Calculated properties

1. V6WMo5 [#71]: DFT-r2SCAN wavelength (dip in reflectance) 420 nm, reflectance (dip in reflectance) 54 %
2. VCoAl2 [#123]: DFT-r2SCAN wavelength (dip in reflectance) 420 nm, reflectance (dip in reflectance) 41 %
3. antiperovskite Ca3GeN: DFT-r2SCAN wavelength (dip in reflectance) 620 nm, reflectance (dip in reflectance) 10 %
4. Y5TeSe4 [C2/m]: r2SCAN+rVV10 wavelength (dip in reflectance) 400 nm, reflectance (dip in reflectance) 8 %